r2SCAN predicts that cubic CsClO₄ (space group No. 216) has a shortest Cl–O distance of 1.45 Å and a shortest Cs–O distance of 3.33 Å.

r2SCAN+rVV10 gives Rb₂Ce₂ZrSe₆ (space group No. 12) a shortest Zr–Se distance of 2.72 Å, a shortest Ce–Se distance of 2.97 Å and a shortest Rb–Se distance of 3.41 Å.

r2SCAN predicts that TlSc(SO4)2 (space group C2/m) has a shortest S–O distance of 1.45 Å, a shortest Sc–O distance of 2.05 Å and a shortest Tl–O distance of 3.00 Å.

r2SCAN predicts that Nb2PtSi2 (space group C2/m) has a shortest Si–Si distance of 2.35 Å, a shortest Pt–Si distance of 2.36 Å and a shortest Nb–Si distance of 2.62 Å.

r2SCAN+rVV10 gives NaBa₂CeS₄ (space group No. 10) a shortest Ce–S distance of 2.86 Å, a shortest Na–S distance of 2.96 Å and a shortest Ba–S distance of 3.10 Å.

r2SCAN gives Ba2MnTiS6 (space group R-3m) a shortest Mn–S distance of 2.35 Å, a shortest Ti–S distance of 2.41 Å and a shortest Ba–S distance of 3.32 Å.

r2SCAN gives V₂MoRu₅ (space group No. 42) a shortest V–Ru distance of 2.47 Å, a shortest Mo–Ru distance of 2.57 Å and a shortest Ru–Ru distance of 2.65 Å.

r2SCAN gives WPt₃ (space group No. 139) a shortest Pt–Pt distance of 2.75 Å and a shortest W–Pt distance of 2.75 Å.